{"compound": "L12-ordered CuAu₃", "method": "r2SCAN meta-GGA", "shear modulus [GPa]": 28, "Young's modulus [GPa]": 79}
{"compound": "CaAl2Se4", "space_group": "Fd-3m", "method": "r2SCAN meta-GGA", "shear modulus [GPa]": 14, "Young's modulus [GPa]": 38}
{"compound": "orthorhombic LaYO₃", "method": "r2SCAN meta-GGA", "shear modulus [GPa]": 65, "Young's modulus [GPa]": 170}
{"compound": "RbScO2", "space_group": "P63/mmc", "method": "r2SCAN+rVV10", "shear modulus [GPa]": 65, "Young's modulus [GPa]": 164}
{"compound": "CeTi₃N₅", "space_group": "Cmcm", "method": "DFT (PBE)", "shear modulus [GPa]": 141.1, "Young's modulus [GPa]": 350}
{"compound": "Nb₃B₄", "space_group": "Immm", "method": "DFT (PBE)", "shear modulus [GPa]": 205, "Young's modulus [GPa]": 492}
{"compound": "LiGdIn", "space_group": "P6₃/mmc", "method": "r2SCAN meta-GGA", "shear modulus [GPa]": 28.7, "Young's modulus [GPa]": 71}
{"compound": "Rb₂KVF₆", "space_group": "P2₁/c", "method": "r2SCAN+U", "shear modulus [GPa]": 14, "Young's modulus [GPa]": 37}
{"compound": "Ti₂V₃N₂H₄", "space_group": "I4/mmm", "method": "DFT (PBE)", "shear modulus [GPa]": 108, "Young's modulus [GPa]": 276}
{"compound": "ScTiAl4Si2", "space_group": "P-4m2", "system": "no spin", "method": "DFT (PBE)", "shear modulus [GPa]": 87, "Young's modulus [GPa]": 204}
{"compound": "Y₂NbBe₄S", "space_group": "P-6m2", "method": "r2SCAN meta-GGA", "shear modulus [GPa]": 78, "Young's modulus [GPa]": 185}
{"compound": "Ir9Cu", "space_group": "R-3m", "method": "DFT (PBE)", "shear modulus [GPa]": 184, "Young's modulus [GPa]": 464}